* tetragonal InTe [I4/mcm], (110) surface: r2SCAN+rVV10 surface energy 0.3 J/m²
* orthorhombic SrTi4O9 [No. 59], (001) surface plane: DFT-r2SCAN surface energy 0.7 J/m²
* monoclinic lithium stannate, (13-3) surface plane: DFT-r2SCAN surface energy 0.9 J/m²
* Bi2TiO5 [Cmc21], (010) surface: DFT-r2SCAN surface energy 0.7 J/m²
* rhombohedral Sr4IrO6 [No. 167], (10-10) surface plane: DFT-r2SCAN surface energy 1.1 J/m²
* orthorhombic Rb2HfS3 [No. 62], (011) surface plane: r2SCAN+rVV10 surface energy 0.4 J/m²
* orthorhombic ordered Ta0.5Nb0.5CuAl [No. 38], (100) surface plane: DFT-r2SCAN surface energy 2.2 J/m²
* triclinic Ag2HgGeTeSe3 [No. 1], (100) surface plane: DFT-r2SCAN surface energy 0.2 J/m²
* monoclinic Sb2OSeS [No. 12], (100) surface plane: r2SCAN+rVV10 surface energy 0.2 J/m²
* tetragonal GaOF [No. 92], (101) surface plane: DFT-r2SCAN surface energy 0.9 J/m²
* rhombohedral Sc3N2 [No. 166], (01-15) surface plane: DFT-r2SCAN surface energy 1.3 J/m²
* SrGe2 [Pnma], (210) surface: DFT-r2SCAN surface energy 0.5 J/m²
* orthorhombic Na2SnS2 [No. 62], (101) surface plane: r2SCAN+rVV10 surface energy 0.5 J/m²
* orthorhombic Ba3IrO5 [No. 71], (001) surface plane: DFT-r2SCAN surface energy 0.7 J/m²
* triclinic Na6ScTa3Si6O24 [No. 1], (101) surface plane: DFT-r2SCAN surface energy 1.2 J/m²
* trigonal CaSiTeO6 [No. 149], (0001) surface plane: DFT-r2SCAN surface energy 1.1 J/m²
* trigonal Pb3SnO8 [No. 154], (02-21) surface plane: DFT-r2SCAN (remark: perhaps lowered by a distortion) surface energy 0.4 J/m²
* rhombohedral Sr3ZnO4 [No. 167], (01-15) surface plane: DFT-r2SCAN surface energy 0.9 J/m²
* orthorhombic InSbSe [No. 62], (101) surface plane: DFT-r2SCAN surface energy 0.3 J/m²
* lakargiite (calcium zirconate), (001) surface plane: DFT-r2SCAN surface energy 1.3 J/m²
* AgInSnSe4 [I-4], (121) surface: r2SCAN+rVV10 (remark: may be polar) surface energy 0.6 J/m²
* orthorhombic MgAlSi [No. 62], (101) surface plane: DFT-r2SCAN surface energy 0.8 J/m²
* tetragonal ordered In0.5Al0.5Sb [No. 115], (001) surface plane: DFT-r2SCAN surface energy 0.7 J/m²
* orthorhombic CuMgVO4 [No. 63], (010) surface plane: DFT-r2SCAN surface energy 0.6 J/m²
* kesterite Ag2ZnSnTe4, (213) surface plane: r2SCAN+rVV10 (remark: may be polar) surface energy 0.5 J/m²
* tetragonal Mn3Co3Ga2 [No. 115], (113) surface plane: DFT-r2SCAN surface energy 2.1 J/m²
* trigonal LuAgTe2 [No. 156], (0001) surface plane: DFT-r2SCAN (remark: may be polar) surface energy 0.3 J/m²
* In8As7P [F-43m], (311) surface: r2SCAN+rVV10 surface energy 0.9 J/m²
* orthorhombic BiZr4Te3 [No. 59], (001) surface plane: DFT-r2SCAN surface energy 0.1 J/m²
* orthorhombic SrMg2Pd [No. 63], (010) surface plane: r2SCAN+rVV10 surface energy 0.7 J/m²
* hexagonal V5P3 [No. 193], (10-10) surface plane: DFT-r2SCAN surface energy 1.7 J/m²
* orthorhombic CaIr2Al10 [No. 63], (001) surface plane: DFT-r2SCAN surface energy 1.1 J/m²